Simulation summary

* carbon disulfide (P4<sub>2</sub>/mnm, tetragonal): r²SCAN+rVV10 atomic volume 26 Å³ per atom
* lanthanum chromite (Imma, orthorhombic): r2SCAN meta-GGA (remark: doubtful) electron effective mass m* 0.89 m_0
* Hf1 O6 Sn2 Sr1 (F-43m, cubic): HSE06 hybrid DFT (remark: doubtful) electron effective mass m* 0.35 m_0
* Na1 Ru1 S2 (P-3m1, trigonal): revTPSS atomic volume 18 Å³ per atom
* AgCu (P4/mmm): DFT (PBEsol) (remark: without LO-TO splitting) maximum zone-center phonon frequency (no LO-TO splitting) 210 cm⁻¹
* Cu2 Pb1 S2 Se1 (Cc, monoclinic): DFT (PBEsol) mean distance d<sub>avg</sub> of the 4 nearest atoms from the Pb site 2.680 Å
* Ge1 O4 Ti1 (I-4, tetragonal), lattice fixed to that of SiGeO<sub>4</sub>: DFT (PBEsol) threshold energy for strong absorption (10 per micrometer) 4.758 eV, extinction coefficient k at 589 nm 0.000, 193 nm refractive index 2.599, extinction coefficient k at 193 nm 1.099
* NbRh3 (P63/mmc): DFT (PBEsol) DOS near E<sub>F</sub> (about ±0.2 eV) 0.625 states/eV per atom, G<sub>H</sub> 148.6 GPa, VRH-averaged elastic modulus E 379.2 GPa, single-crystal elastic constant C11 491.2 GPa, single-crystal elastic constant C12 179.2 GPa, single-crystal elastic constant C13 164.8 GPa
* Al1 In2 N6 Sc3 (Pm, monoclinic): DFT (PBEsol) E<sub>f</sub> -1.1 eV atom⁻¹
* Ag4 In4 S3 Se5 (P1, triclinic), (001) in-plane biaxial strain of -2%: HSE06 hybrid DFT calculated band-gap energy 1.4 eV
* Pt6 Ti1 Y1 (P4/mmm, tetragonal), +3.38% [110]/[001] shear strain: v2-sregTM DOS near E<sub>F</sub> (about ±0.2 eV) 0.473 states/eV per atom
* Ba1 La1 Mn2 S5 (P4/mmm, tetragonal), biaxially strained by +1.5% in the (001) plane, cell otherwise fixed: r2SCAN meta-GGA DOS near E<sub>F</sub> (about ±0.2 eV) 0.148 states/eV per atom, near-E<sub>F</sub> spin polarization 97.15 %, largest single-site spin moment (m<sub>max</sub>) 3.978 Bohr magnetons
* WAlO4 (Pmmm): PET-MAD-S 1.6 (machine-learned potential) relative energy vs. P21/c ordering 111.7 meV per atom
* As2 Hf1 Si2 Zr1 (P4mm, tetragonal): PET-OMAD-S (machine-learned potential) atomic volume 17 Å³ per atom
* Ba1 Cu1 Pb2 (Cmcm, orthorhombic): DFT (PBEsol) Debye temperature derived from elastic moduli 171.1 K
* Br1 C1 N1 (P4/nmm, tetragonal), under 0.5 GPa pressure: r²SCAN+D3(BJ) minimum optical phonon frequency ω<sub>min</sub> at the Γ point (imaginary modes negative) 70.06 cm⁻¹